First-principles data

With r²SCAN + spin-orbit coupling, we obtain for Rb$_{2}$Pb$_{2}$Si$_{2}$O$_{7}$ (P$\bar{3}$m1) a spin-orbit-induced spin splitting in the valence band of 0.00 meV, a spin-splitting coefficient α$_{VB}$ of 0.00 eV Å, a conduction band spin-splitting energy of 0.00 meV and a spin-splitting coefficient α for conduction electrons of 0.00 eV Å. With r²SCAN + spin-orbit coupling, we obtain for Ba$_{2}$PO$_{3}$N (Pnma) a spin-orbit-induced spin splitting in the valence band of 0.00 meV, a spin-splitting coefficient α$_{VB}$ of 0.00 eV Å, a conduction band spin-splitting energy of 0.00 meV and a spin-splitting coefficient α for conduction electrons of 0.00 eV Å. With r²SCAN + spin-orbit coupling, we obtain for Cs$_{2}$LiGaCl$_{6}$ (P$\bar{3}$m1) a spin-orbit-induced spin splitting in the valence band of 0.00 meV, a spin-splitting coefficient α$_{VB}$ of 0.00 eV Å, a conduction band spin-splitting energy of 0.00 meV and a spin-splitting coefficient α for conduction electrons of 0.00 eV Å. With r²SCAN + spin-orbit coupling, we obtain for C$_{10}$H$_{6}$Cl$_{2}$N$_{2}$O$_{2}$ (P2$_{1}$/c) a spin-orbit-induced spin splitting in the valence band of 0.00 meV, a spin-splitting coefficient α$_{VB}$ of 0.00 eV Å, a conduction band spin-splitting energy of 0.00 meV and a spin-splitting coefficient α for conduction electrons of 0.00 eV Å. With r²SCAN + spin-orbit coupling, we obtain for Ba$_{4}$SnTe$_{5}$ (I4) a spin-orbit-induced spin splitting in the valence band of 110 meV and a conduction band spin-splitting energy of 0.00 meV. Calculations on LiSrSeI (R$\bar{3}$m) with r²SCAN + spin-orbit coupling yield a spin-orbit-induced spin splitting in the valence band of 0.00 meV, a spin-splitting coefficient α$_{VB}$ of 0.00 eV Å, a conduction band spin-splitting energy of 0.00 meV and a spin-splitting coefficient α for conduction electrons of 0.00 eV Å. With r²SCAN + spin-orbit coupling, we obtain for Cd$_{2}$O(OH)$_{2}$ (P$\bar{3}$m1) a spin-orbit-induced spin splitting in the valence band of 0.00 meV, a spin-splitting coefficient α$_{VB}$ of 0.00 eV Å, a conduction band spin-splitting energy of 0.00 meV and a spin-splitting coefficient α for conduction electrons of 0.00 eV Å. With r²SCAN + spin-orbit coupling, we obtain for Fr$_{2}$YbI$_{4}$ (I4/mmm) a spin-orbit-induced spin splitting in the valence band of 0.00 meV, a spin-splitting coefficient α$_{VB}$ of 0.00 eV Å, a conduction band spin-splitting energy of 0.00 meV and a spin-splitting coefficient α for conduction electrons of 0.00 eV Å.